First-principles data

When C4 Hf1 V1 W2 [I4/mmm] is calculated with DFT-PBEsol, the lowest zone-centre optic mode frequency (negative when imaginary) is 109.6 1/cm.
We ran DFT-PBEsol on As1 Ga1 O1 Si1 [P4/nmm] and found that its lowest zone-centre optic mode frequency (negative when imaginary) is -236.5 1/cm.
When Ba2 Cd1 O6 W1 [I4/m] (pressure: 4 GPa) is calculated with SevenNet-l3i5 (machine-learned potential), the lowest zone-centre optic mode frequency (negative when imaginary) is 28.33 1/cm.
We ran MACE-MPA-0 (machine-learned potential) on Ge4S2SeTe [Cm] and found that its lowest zone-centre optic mode frequency (negative when imaginary) is 56.70 1/cm.
We ran DFT-HSE06 on Au4 O3 [I41/amd] and found that its lowest zone-centre optic mode frequency (negative when imaginary) is -532.6 1/cm.
When Li1 Na2 O3 [Cm] is calculated with DFT-PBEsol, the lowest zone-centre optic mode frequency (negative when imaginary) is 90.57 1/cm, the relative permittivity εr (electronic contribution, averaged over directions) is 2.630 and the isotropically averaged refractive index n(λ → ∞) is 1.622.
When HfCoZn [Cmcm] (+0.75% uniaxial strain along [100]) is calculated with DFT-r2SCAN, the lowest zone-centre optic mode frequency (negative when imaginary) is 120.3 1/cm.
When Ag1 Al1 Cu1 Pt1 [F-43m] is calculated with BLYP, the lowest zone-centre optic mode frequency (negative when imaginary) is 101.7 1/cm.
We ran rVV10 on Ge1 Se6 Si1 Zn2 [R3] (-1.5% uniaxial strain parallel to [0001]) and found that its lowest zone-centre optic mode frequency (negative when imaginary) is 59.94 1/cm.
When Ca2CdO3 [P-3m1] is calculated with DFT-PBEsol, the lowest zone-centre optic mode frequency (negative when imaginary) is 106.8 1/cm, the relative permittivity εr (electronic contribution, averaged over directions) is 4.422, the isotropically averaged refractive index n(λ → ∞) is 2.103 and the ne − no is -0.039.
We ran DFT-r2SCAN on Ga2 In2 N5 Y1 [Imm2] and found that its lowest zone-centre optic mode frequency (negative when imaginary) is 69.44 1/cm, its average κL at 300 K is 29.04 W/(m K) and its isotopically pure lattice thermal conductivity κ_pure at 300 K, averaged over x, y and z is 29.70 W/(m K).
When Au9 Li1 Ni2 [P-3m1] (at the lattice parameters of LiPd2Au9) is calculated with MACE-MPA-0 (machine-learned potential), the lowest zone-centre optic mode frequency (negative when imaginary) is 26.47 1/cm.